Simulation summary

## bare β-Si3N4(0001), C atom (in C2H3O; bonded to 3 H and C) of reacted acetic acid (split into C2H3O (on N and Si) and OH (on Si)), coverage 0.67 per nm²
HSE06 ΔSCF on r2SCAN+rVV10 geometries results
remark: its lab check passed, but had no case like this; the surface is metastable, as it has a lower form; other products may be lower
carbon 1s ionisation energy referred to the adsorbate-free surface's vacuum level after calibration against a single measured line: 291.29 eV

## pristine RuAl(110), C atom (bonded to 2 H, C and Ru; one of 2 alike) of intact adsorbed tricarbonyl(2,3-dimethylbutadiene)ruthenium, surface coverage 1.00 nm⁻²
PBEsol ΔSCF on r2SCAN+rVV10 geometries results
remark: its lab check passed, but had no case like this; at best metastable, as a reacted form is lower
C 1s BE (vs. EF, one-point calibration to experiment): 283.81 eV

## dried non-crystalline SiO2 with strained, surface-exposed Si and free OH at an areal density of 1.4 nm⁻², C atom (in C4F6; bonded to 2 F and C) of reacted hexafluorobutadiene (inserted into a surface Si-O bond), surface coverage 0.69 nm⁻²
HSE06 ΔSCF on r2SCAN+rVV10 geometries results
remark: its lab check passed, but had no case like this; one small patch, and a learned potential made the glass; the surface is metastable, as it has a lower form; other products may be lower
carbon 1s ionisation energy referred to the adsorbate-free surface's vacuum level after calibration against a single measured line: 295.64 eV

## bare CoSi2(111), ending in a Si-Co-Si trilayer, C atom (in C8H21N2Si; bonded to 3 H and C; one of 4 alike) of reacted SiH2(NEt2)2 (split into C8H21N2Si (on Co and Si) and H (on Co)), coverage 0.91 per nm²
PBEsol ΔSCF on r2SCAN+rVV10 geometries results
remark: its lab check passed, but had no case like this; other products may be lower; the hole is probably overscreened in this small cell
C 1s BE (vs. EF, one-point calibration to experiment): 285.19 eV

## OH-terminated amorphous Al2O3 (7.2 OH nm⁻²), C atom (bonded to H and 2 N; one of 2 alike) of intact adsorbed 1,2,4-triazole, surface coverage 0.90 nm⁻²
r2SCAN ΔSCF on r2SCAN+rVV10 geometries results
remark: one small patch, and a learned potential made the glass; the surface is metastable, as it has a lower form; less sure, as electrons probably drifted into a level that the hole pulls down
carbon 1s ionisation energy referred to the adsorbate-free surface's vacuum level after calibration against a single measured line: 292.10 eV

## bare Mo(110) surface, C atom (bonded to 2 H and 2 C) of intact adsorbed EtCOOH, surface coverage 0.89 nm⁻²
RPBE ΔSCF on r2SCAN+rVV10 geometries results
remark: its lab check passed, but had no case like this
C 1s BE (vs. EF, one-point calibration to experiment): 285.27 eV

## bare Si(100), with buckled dimers (p(2×2)), C atom (bonded to F and 2 C, and to Si of the surface; one of 2 alike) of intact adsorbed hexafluorobutadiene, coverage 0.85 per nm²
PBEsol ΔSCF on r2SCAN+rVV10 geometries results
remark: its lab check passed, but had no case like this
carbon 1s ionisation energy referred to the adsorbate-free surface's vacuum level after calibration against a single measured line: 291.20 eV

## pristine (-111) facet of m-HfO2, C atom (bonded to 3 F and C; one of 2 alike) of intact adsorbed hexafluoroacetylacetone (enol), surface coverage 0.76 nm⁻²
PBEsol ΔSCF on r2SCAN+rVV10 geometries results
remark: its lab check passed, but had no case like this; at best metastable, as a reacted form is lower
carbon 1s ionisation energy referred to the adsorbate-free surface's vacuum level after calibration against a single measured line: 297.40 eV

## bare W(110) surface, C atom (in CO; bonded to O, and to 3 W of the surface) of reacted tricarbonyl(2,3-dimethylbutadiene)ruthenium (split into C8H10O2Ru (on W) and CO (on W)), surface coverage 0.88 nm⁻²
r2SCAN ΔSCF on r2SCAN+rVV10 geometries results
remark: its lab check passed, but had no case like this; other products may be lower
C 1s BE (vs. EF, one-point calibration to experiment): 285.26 eV

## pristine TiN(100), C atom (bonded to 2 O and C) of intact adsorbed acetic acid, surface coverage 0.86 nm⁻²
RPBE ΔSCF on r2SCAN+rVV10 geometries results
remark: its lab check passed, but had no case like this
C 1s BE (vs. EF, one-point calibration to experiment): 287.51 eV

## clean (010)-oriented NiSi surface (Pnma convention, b shorter than a and c), C atom (bonded to H and 2 C; one of 4 alike) of intact adsorbed benzotriazole, surface coverage 0.89 nm⁻²
r2SCAN ΔSCF on r2SCAN+rVV10 geometries results
remark: its lab check passed, but had no case like this; the thin slab distorts; the surface is metastable, as it has a lower form
C 1s BE (vs. EF, one-point calibration to experiment): 284.51 eV

## bare Co(0001), C atom (bonded to 2 H, C and S) of intact adsorbed EtSH, coverage 1.19 per nm²
PBEsol ΔSCF on r2SCAN+rVV10 geometries results
remark: its lab check passed, but had no case like this; at best metastable, as a reacted form is lower
C 1s BE (vs. EF, one-point calibration to experiment): 285.09 eV